Simulation summary

Compound & Space group & Case & Functional & Remark & Substitution energy E$_{sub}$ [eV] \\
\hline
In$_5$GaAs$_5$Sb & Cm & S dopant on an As site (site 1 of 5), 1 out of 15 & PET-OMAD-S (machine-learned potential) & - & -0.5 \\
stibnite Sb2S3 & Pnma & Pd substituting for Sb (5-fold site), 1 in 16 & HSE06 & doubtful: it includes the strain energy of another functional's geometry & 0.7 \\
LaYAl2 & Fm-3m & Ni substituting for Al, 1 in 16 & PET-OMat-S (machine-learned potential) & - & 0.6 \\
Co$_3$PtAl$_4$ & P4/mmm & Si dopant on an Al site, 1 out of 16 & r²SCAN & - & 0.6 \\
Ca$_3$Hf$_2$TaN$_6$ & C2/m & Sn dopant on a Hf site, 1 out of 6 & r²SCAN+SOC & doubtful: it includes the strain energy of another functional's geometry & 5.6 \\
Ba4AgAuO6 & Cmcm & S substituting for O (site 3 of 3), 1 in 12 & r²SCAN & - & 1.3 \\
CsCeCdSe$_3$ & Cmcm & Rb dopant on a Cs site, 1 out of 6 & SevenNet-0 (machine-learned potential) & - & 0.1 \\
ordered Sn$_{0.25}$Ge$_{0.75}$O$_2$ & C2 & Sb dopant on a Ge site (site 2 of 2), 1 out of 6 & HSE06 & doubtful: it includes the strain energy of another functional's geometry & 2.7 \\